Calculated properties

rhombohedral lanthanum aluminium oxide, cobalt substitutional on aluminum, total magnetization (μB): 3 for q = -1, 2 for q = -2
functional: DD-r2SCAN
mass-weighted displacement ΔQ between the charge states (-1/-2): 2.21 amu^½ Å
largest displacement of an atom between the charge states (-1/-2): 0.08 Å

beta-trisilicon tetranitride, pair made of a nitrogen vacancy and a phosphorus substitutional on silicon, N site type: 3 × Si at mean 1.74 Å, spin polarization 0 μB at q = +2 and 1 μB at q = +1
functional: DD-r2SCAN
remark: one charge is never the lowest (negative U)
mass-weighted displacement ΔQ between the charge states (+2/+1): 5.76 amu^½ Å
largest displacement of an atom between the charge states (+2/+1): 0.93 Å

beta-gallium sesquioxide, rhenium substitutional on gallium, Ga site type: 6 × O at mean 2.00 Å, spin polarization 1 μB at q = +3 and 2 μB at q = +2
functional: HISS
mass-weighted displacement ΔQ between the charge states (+3/+2): 2.32 amu^½ Å
largest displacement of an atom between the charge states (+3/+2): 0.15 Å

wurtzite AlN (P63mc), C on Al's site, net spin 1 μB at charge 0 and 0 μB at charge -1
functional: DD-r2SCAN
mass-weighted displacement ΔQ between the charge states (0/-1): 1.90 amu^½ Å
largest displacement of an atom between the charge states (0/-1): 0.36 Å

m-hafnium(IV) oxide, pair made of a tungsten substitutional on hafnium and a silicon substitutional on hafnium, spin magnetic moments of 2 and 1 μB in charge states 0 and -1, respectively, metastable in charge state 0
functional: HISS
remark: may be a broken-symmetry spin state
mass-weighted displacement ΔQ between the charge states (0/-1): 1.45 amu^½ Å
largest displacement of an atom between the charge states (0/-1): 0.12 Å

S on O's site near the interface of amorphous HfO2 on monolayer MoS2, 1.4 Å into the amorphous HfO2 from interface 2, at a site bonded to 3 Hf
functional: HSE06+D3(BJ)
remark: one site in one model; includes a wider rearrangement of the stack; its depth differs with its charge; this method missed its lab check; includes rebonding
mass-weighted displacement ΔQ between the charge states (+4/+2): 12.0 amu^½ Å

ordered Hf0.5Zr0.5O2 (Pc), pair made of an interstitial hydrogen atom and an yttrium substitutional on zirconium, spin magnetic moments of 1 and 0 μB in charge states -1 and -2, respectively, metastable in charge state -2
functional: HSE
remark: one charge is never the lowest (negative U)
mass-weighted displacement ΔQ between the charge states (-1/-2): 6.24 amu^½ Å
largest displacement of an atom between the charge states (-1/-2): 0.70 Å

onefold-coordinated O atom bonded to a single Hf near the interface of amorphous HfO2 on monolayer WSe2, in the amorphous HfO2, 1.3 Å away from interface 1
functional: HSE06+D3(BJ)
remark: one site in one model; a metastable level; includes a wider rearrangement of the stack; this method missed its lab check; includes rebonding
mass-weighted displacement ΔQ between the charge states (+1/0): 11.1 amu^½ Å

near-interfacial O_i defect in a heterostructure of a-Al2O3 on bixbyite In2O3(001), 0.0 Å into the amorphous Al2O3 from interface 2, bonded to 1 Al + 1 In + 1 O at charge +2, bonded to 4 In at charge -2
functional: HSE
remark: one site in one model; one charge is only metastable; the defect moves or rebonds away from this site; its depth differs with its charge; this method missed its lab check; includes rebonding
mass-weighted displacement ΔQ between the charge states (0/-1): 19.0 amu^½ Å

an O vacancy near the interface of orthorhombic HfO2(100) on amorphous Al2O3, 0.1 Å into the amorphous Al2O3 from interface 2, at a site bonded to 2 Al + 2 Hf
functional: HSE
remark: one site in one model; a lower structure may be missing; this method missed its lab check; includes rebonding
mass-weighted displacement ΔQ between the charge states (+2/0): 8.3 amu^½ Å

N vacancy near the interface of SiO2 on Si3N4 (model 2), 3-coordinated site (all Si) in amorphous Si3N4, 4.9 Å away from interface 2
functional: HSE
remark: one site in one model; its rebonding leaves an atom further out short of a bond; this method missed its lab check; includes rebonding
mass-weighted displacement ΔQ between the charge states (+3/+1): 15.2 amu^½ Å

monoclinic indium gallium zinc oxide (P2/m), pair made of a zinc vacancy and a tin substitutional on indium, ordered-cation cell, In site, coordination number 6 (O), d_avg = 2.19 Å, M = 1 μB (q = 0), M = 0 μB (q = -1)
functional: DD-r2SCAN
remark: one charge is never the lowest (negative U)
mass-weighted displacement ΔQ between the charge states (0/-1): 4.20 amu^½ Å
largest displacement of an atom between the charge states (0/-1): 0.29 Å